{"compound": "4H-SiC", "system": "carbon-site calcium, 4H polytype, hexagonal (h) C site, charge +2, Ca relaxed off the site, no free-carrier scattering, averaged over directions", "method": "HSE06 (partly with r2SCAN force constants) + T-matrix and Boltzmann transport", "remark": "the same calculation in r2SCAN missed its lab check on dopants that give free carriers; the defect's scattering is probably a little low; may not be converged in the phonon mesh; rough, as its electronic state depends on the k-points", "number density of defects degrading the 300 K lattice thermal conductivity by 10% [cm⁻³]": 1.4e+18, "number density of defects degrading the 300 K lattice thermal conductivity by 50% [cm⁻³]": 2.8e+19}
{"compound": "zinc-blende ZnSe", "space_group": "F-43m", "system": "vacancy on Zn's site, charge -2, no free-carrier scattering", "method": "HSE06 (partly with r2SCAN force constants) + T-matrix and Boltzmann transport", "remark": "the same calculation in r2SCAN missed its lab check on dopants that give free carriers; the defect's scattering is probably a little low; a lower structure may have been missed; this charge state may not be the stable one", "number density of defects degrading the 300 K lattice thermal conductivity by 10% [cm⁻³]": 1e+19, "number density of defects degrading the 300 K lattice thermal conductivity by 50% [cm⁻³]": 1.7e+20}
{"compound": "wurtzite GaN", "space_group": "P63mc", "system": "Re on Ga's site, charge +2, 2 unpaired electrons, no free-carrier scattering, averaged over directions", "method": "HSE06 (partly with r2SCAN force constants) + T-matrix and Boltzmann transport", "remark": "the same calculation in r2SCAN missed its lab check on dopants that give free carriers; the defect's scattering is probably a little low; leaves out scattering by the defect's spin or reorientation; from a small supercell, whose images affect the defect strongly", "number density of defects degrading the 300 K lattice thermal conductivity by 10% [cm⁻³]": 3.3e+18, "number density of defects degrading the 300 K lattice thermal conductivity by 50% [cm⁻³]": 5e+19}